First-principles data

trigonal Ti2ZrS2Se4 in P3m1; r2SCAN+D3(BJ) (remark: doubtful); lattice constant c 19.35 Å